Calculated properties

With DFT-PBEsol, we obtain for CSi4 [C2/m] an atomic volume of 16 Å3/atom. With MACE-MPA-0 (machine-learned potential), we obtain for BaSrPb2O6 [#44] a frequency of the lowest Γ-point optical mode (negative values denote imaginary frequencies) of -49.95 cm^-1.